Within DFT-r2SCAN, Hf1 Mg3 Zr1 (P6_3mc) is found to have a n(Hf 5d) per atom summed over filled states of 3.4, a mean energy of the filled hafnium 5d states measured from the Fermi level of -1.39 eV, a n(Zr 4d) per atom summed over filled states of 3.4 and a mean energy of the filled zirconium 4d states measured from the Fermi level of -1.31 eV.

Within DFT-r2SCAN, Al4 Au3 La2 Zn1 (P-4m2) is found to have an enthalpy of formation of -0.77 eV per atom.